First-principles data

Formula & Case & Method & Remark & Areal number density of film O to electrode Pd contacts [per nm²] & Shortest O(film)–Pd(electrode) distance [Å] & Average O(film)–Pd(electrode) contact distance [Å] & Areal number density of film Hf to electrode Pd contacts [per nm²] & Shortest Hf(film)–Pd(electrode) distance [Å] & Average Hf(film)–Pd(electrode) contact distance [Å] \\
\hline
short-circuited Pd(111)/Hf$_{0.5}$Zr$_{0.5}$O$_2$(001)/Pd(111) capacitor with a polar Pca2_1 film & 8 cation planes thick, ordered alloy, fcc Pd strained to fit the film, abrupt single-domain model, polarization counted from cubic fluorite, at the interface that the polarization points away from & r²SCAN+rVV10 & not checked against measurements; the electrode is strained by up to 5.4% & 15.1 & 2.14 & 2.16 & 7.6 & 2.96 & 3.25 \\